## a single Si adatom on Si(100)-(2×1), with one H on each dimer atom
r2SCAN+rVV10 results
remark: not checked against measurements; one such structure, met by chance
adsorption energy from the free atom, once it has entered or rearranged the surface: -3.541 eV

## isolated Mn adatom at the B-type step (triangular microfacet) on Al(111)
r2SCAN+rVV10 results
remark: this method missed its lab check on metal adatoms; one such structure, met by chance
adsorption energy from the free atom, once it has entered or rearranged the surface: -3.367 eV

## B monomer on monolayer WSe2
r2SCAN+rVV10 results
remark: not checked against measurements; a lower site may have been missed; one such structure, met by chance
adsorption energy from the free atom, once it has entered or rearranged the surface: -3.508 eV

## a single Ru adatom at an A step (with a square microfacet) of Zn(0001)
r2SCAN+rVV10 results
remark: this method missed its lab check on metal adatoms; probably depends on the cell's size; one such structure, met by chance
adsorption energy from the free atom, once it has entered or rearranged the surface: -6.129 eV

## Zn monomer on bare InP(110)
r2SCAN+rVV10 results
remark: this method missed its lab check on metal adatoms; one such structure, met by chance
adsorption energy from the free atom, once it has entered or rearranged the surface: -1.524 eV

## a single Co adatom on Ir(111) with a quarter monolayer of O
r2SCAN+rVV10 results
remark: this method missed its lab check on metal adatoms; functionals disagree on its spin; the added element's arrangement is assumed; one such structure, met by chance
adsorption energy from the free atom, once it has entered or rearranged the surface: -4.304 eV

## Ge monomer on bare GaN(10-10)
r2SCAN+rVV10 results
remark: not checked against measurements; a lower site may have been missed; one such structure, met by chance
adsorption energy from the free atom, once it has entered or rearranged the surface: -3.519 eV